Computed values

Br adsorbed on clean Au(100), coverage 17.8 nm⁻², 1.34 nm² surface cell / r²SCAN+rVV10 (remark: a rebuilt layer, which a real surface needn't reach; from a provisional projection) / ⟨ICOHP⟩ of Br–Au bonds for an added Br atom bound to 2 Au with at least one of them over 0.6 Å higher than itself: -1.74 eV / mean Br–Au bond index ICOBI for added Br located more than 0.6 Å below the topmost of its 2 bonded Au: 0.29
Al3Sc (Pm-3m), free-standing 3.07 nm thick (111) film, 13 atomic layers, with 3.5 N atoms/nm² adsorbed in an ordered layer on the top face / r2SCAN / relaxed interlayer distance between layers 1 and 2 from the top: 2.543 angstrom / relaxed interlayer distance between layers 2 and 3 from the top: 2.381 angstrom / relaxed interlayer distance between layers 3 and 4 from the top: 2.367 angstrom
loss of one H atom from adsorbed CH2 to the N/Ti-terminated TiN(100) surface, leaving CH* and H* / harmonic transition-state theory on optB88-vdW//rev-vdW-DF2 (remark: the same calculation in rev-vdW-DF2 missed its lab check on barriers) / log₁₀ of the forward rate constant k_f (s⁻¹) at 200 °C: 3.0 / log₁₀ of the forward rate constant k_f (s⁻¹) at 300 °C: 4.7 / log₁₀ of the forward rate constant k_f (s⁻¹) at 400 °C: 6.0 / log₁₀(k_−1/s⁻¹), reverse step, per site with θ = 1 for each reacting adsorbate, T = 300 °C: 9.8
Si (Fd-3m), Sb on Si's site at the Lomer edge dislocation, Burgers vector 1/2⟨110⟩, line along ⟨110⟩, glide plane (001), core structure: 5/7 ring, one defect per 15.4 Å of line / r2SCAN (remark: the crystal between the cell's cores is strongly sheared) / Sb nearest-neighbour distance at the dislocation core (q = +1): 2.63 angstrom / Loewdin partial charge of the antimony atom at the dislocation core, for overall defect charge +1: 0.26 e / distance of the lowest-energy site from the dislocation core centre, charge state +1: 3.0 angstrom / ΔV/V (Voronoi) of its most favorable site in the clean core (q = +1): 20.7 %
an isolated pair of neutral Ga and Sb atoms, lowest electronic state found / scalar-relativistic r²SCAN / energy of the next electron configuration found above the lowest at 0.4 Å separation: 0.85 eV / energy of the next electron configuration found above the lowest at 0.45 Å separation: 0.20 eV / energy of the next electron configuration found above the lowest at 0.5 Å separation: 0.83 eV / energy of the next electron configuration found above the lowest at 0.6 Å separation: 0.14 eV / energy of the next electron configuration found above the lowest at 0.7 Å separation: 0.90 eV / energy of the next electron configuration found above the lowest at 1.8 Å separation: 0.81 eV
amorphous In-Zn oxide (In:Zn = 1:2), Zn atom (bonded to 4 O; 3.92 Å from the defect) at an O vacancy holding two H (charge 0; as two H on metals; the missing O was bonded to 4 In; nearest metals In at 2.3 Å, In at 2.6 Å, In at 2.6 Å, In at 2.8 Å and Zn at 3.0 Å) / LAK on r²SCAN geometries (remark: such values missed their lab check; a learned potential made the glass; the sign means little, as η is near 1) / zinc-67 quadrupolar coupling C_Q: 15.9 MHz
amorphous InGaO_x (In/Ga = 1/1), In atom (bonded to 6 O; 3.79 Å from the defect) at an O vacancy holding two H (charge +2; as one H on metal and a hydroxyl; the missing O was bonded to 2 In and 1 Ga; nearest metals Ga at 1.9 Å, In at 2.3 Å, In at 2.3 Å, Ga at 3.6 Å and In at 3.7 Å) / r2SCAN (remark: such values missed their lab check, which had only other elements; a learned potential made the glass) / indium-115 quadrupolar coupling C_Q: -259 MHz / EFG asymmetry parameter η: 0.78
monoclinic O2Zr, nearest-neighbor F_i–H_i pair, charge +1, spin 1/2, about C1 symmetry, nucleus: Zr with 7 O at 2.06 to 2.27 Å, 3.06 Å from the atom with the most spin / HSE06 (remark: the isotropic part lacks core polarization) / anisotropic component (A∥ − A_iso)/2 of the ⁹¹Zr hyperfine tensor: -0.12 MHz
nitrogen-on-oxygen substitutional defect in InGaZnO4 (amorphous), charge -1, as a nitride ion, with N bonded to Ga at 1.88 Å, Zn at 1.94 Å, Zn at 2.07 Å, In at 2.26 Å / r2SCAN (remark: a learned potential made the glass) / ω_max of the defect (harmonic, host fixed): 659 cm^-1 / Bader charge q_Bader of that N: -1.55 e
bare ruthenium(0001), (cyclopentadienyl)tris(dimethylamido)hafnium adsorbed on a full inhibitor layer of butanethiol (bound by BuSH → C4H9S* + ½ H2; 5.7 per nm²), less one molecule per cell,, 1.57 nm² slab cell, gas phase at 10 Pa / transition-state theory on r²SCAN+rVV10 (remark: not checked against measurements; with estimated vibrations) / log10 θ_mol,eq (fractional, non-reactive) at 250 °C: -9.0
Bi at the Σ9 (221)[1-10] symmetric tilt grain boundary in fcc Cu, most stable site, one solute atom per 0.77 nm² / r2SCAN / r_min(Bi–Cu) measured from the solute: 2.51 angstrom / QTAIM charge of the Bi solute: 0.23 e / Voronoi volume V_V of solute Bi: 15.0 Å³
alpha-Al2O3 (R-3c), C on Al's site next to Mg on Al's site, charge 0, C1 symmetry / r2SCAN / ⟨d(C–O)⟩ over 3 O neighbors of the defect C: 1.296 angstrom / total magnetic moment (spin contribution): 0 Bohr magnetons
Ca substituting for Pb at the head-to-tail 90° (101) domain wall in tetragonal PbTiO3, charge state 0, defect at fractional coordinates (0, 0, 0) of the nonpolar parent cell, one defect per 89 Å² of domain wall / r²SCAN on r²SCAN+rVV10 geometries (remark: not checked against measurements; a lower bound) / overall migration barrier of the domain wall past the defect in the easier direction: 0.140 eV / ΔE_barrier for the DW to pass the defect, overall, harder direction: 0.144 eV / energy barrier for moving the defect-free domain wall over the same wall area: 0.047 eV
dissociative electron attachment to gas-phase SiHBrI yielding SiHI⁻ + Br / r²SCAN-D4//ωB97X-D3(BJ) (remark: not checked against measurements) / 0 K thermochemical limit for the reaction: 1.29 eV
the gas-phase ion-pair formation e⁻ + HfCpCl2 → HfCl2⁺ + Cp⁻ + e⁻ / CCSD(T)//ωB97X-D3(BJ) (remark: not checked against measurements) / 0 K thermochemical limit for the reaction: 10.43 eV
hcp Zn (P63/mmc), r2SCAN structure / r²SCAN + Boltzmann transport with a constant mean free path (remark: this method missed its lab check) / apparent carrier concentration from the magnitude of the mean Hall coefficient at 295 K: 4.15 ×10²² cm⁻³ / Hall-effect mobility at 295 K per nm of carrier mean free path: 1.59 cm²/Vs